Computed values

formula, space group, system, functional, remark, ²⁹Si isotropic hf coupling (A_xx + A_yy + A_zz)/3 [MHz], axial component b of the ²⁹Si hyperfine tensor (A∥ = a + 2b) [MHz]
diamond cubic elemental silicon, Fd-3m, "Al_Si–O_i complex, charge 0, spin 1/2, about Cs symmetry, nucleus: Si with 4 Si at 2.36 to 2.37 Å, 3.66 Å from the atom with the most spin, mean of 2 alike", PBEsol on HSE06 geometries, this charge is never the stable one; probably depends on the cell's size; sensitive to the k-mesh; the isotropic part lacks core polarization, -4.12, -2.62